First-principles data

tetragonal Ca4Cu8GaGeAs6 (I-42m) by HSE06 → calculated band gap 0.00 eV
tetragonal Pd9Ni2Au (P4/mmm) by AM05+SOC → calculated band gap 0.00 eV
Sc3FeO6 (Cmc21) by HSE06 (remark: not the ground state) → calculated band gap 3.89 eV
trigonal Ba2MnZnO2SeS (P3m1), ferromagnetic (0001) planes stacked antiferromagnetically by GW (G0W0 from r2SCAN) → calculated band gap 1.94 eV
monoclinic Ti3Al7 (C2/m) by OFR2 → calculated band gap 0.00 eV
monoclinic V5Pd (C2/m) by HSE06 → calculated band gap 0.00 eV
tetragonal FeMo (P4/nmm) by HSE06 (remark: not the ground state) → calculated band gap 0.00 eV
cubic perovskite potassium metaniobate, [001] axis strained by +3%, remaining dimensions unchanged by HSE06 → calculated band gap 2.73 eV
Cu2HgSnSe4 (I-4) by SCAN0 → calculated band gap 0.90 eV; vs expt.: Cu2HgSnSe4 (tetragonal, I-42m): band gap 0.17 eV
TiIrCoCu (F-43m) by vdW-DF2 → calculated band gap 0.00 eV
hexagonal Ta4Nb3 (P6/mmm) by r2SCAN-L → calculated band gap 0.00 eV
tetragonal Li3Hg2In3Se8 (P-4) by LDA → calculated band gap 0.79 eV
monoclinic Ti3Co7 (C2/m), P = 10 GPa by LDA (VWN) → calculated band gap 0.00 eV
monoclinic Sc2Mn2Ga2C (C2/m), -1.6% (001) biaxial strain by r2SCAN → calculated band gap 0.00 eV
monoclinic CuRuBr6 (C2/m) by vdW-DF2 → calculated band gap 0.00 eV
orthorhombic Rb2Li2ZrS4 (C222), C222-type order, 50% pairs of dissimilar atoms by HSE06 → calculated band gap 3.97 eV
tetragonal Sn4GeTe5 (I4/mmm) by r2SCAN (remark: doubtful: the gap is so narrow that the bands may be crossed or inverted) → calculated band gap 0.10 eV
C4H5F3O3 (P-1), at 6 GPa by r2SCAN+D3(BJ) → calculated band gap 5.28 eV
orthorhombic NiCo2Sn2 (Pmma) by PBEsol → calculated band gap 0.00 eV
AgCN (R3m), -0.5% biaxial strain in the (11-20) plane by evGW0@r2SCAN → calculated band gap 6.08 eV
C8H8OSe2 (P-1), at 0.5 GPa by HSE06+D3 → calculated band gap 2.53 eV
rhombohedral PbCd4Se5 (R3m), keeping the PbCd4S5 lattice by HSE06 → calculated band gap 1.80 eV
TeSe (P1) by AM05 → calculated band gap 0.22 eV; vs expt.: Se0.5Te0.5 (alloy, P3121): optical gap 0.75 eV (approximate, nominal composition, optical absorption)
trigonal CsGeBiBr6 (P312) by r2SCAN → calculated band gap 3.07 eV
monoclinic Li2CdTe2 (P21/m) by PBE0 → calculated band gap 1.92 eV
triclinic Co4Pd5PtNi2 (P1), P1-type order, 25% pairs of dissimilar atoms by HISS → calculated band gap 0.00 eV
tetragonal PdNi2Si2 (I4/mmm), P = 6 GPa by v2-sregTM → calculated band gap 0.00 eV
tetragonal LaYLu2O6 (P4/mmm) by ωB97X → calculated band gap 7.80 eV
triclinic SrCaCd4Al4N8 (P1) by DD-RSH-CAM → calculated band gap 1.82 eV
CsGeO6Cl (P312) by HSE06 → calculated band gap 4.20 eV
KLaHfTiO6 (F-43m) by HSE06 → calculated band gap 3.92 eV
1:2 ordered perovskite barium nickel niobate by LC-ωPBE (remark: doubtful: the step to a band edge, which was taken from another method's bands, may not hold here) → calculated band gap 9.49 eV